Computed values

| crystal | symmetry | method | net magnetic moment μ [μB/atom] |
|---|---|---|---|
| cubic BaMn3Ni4O12 | Im-3, no. 204 | PBE+U | 0.75 |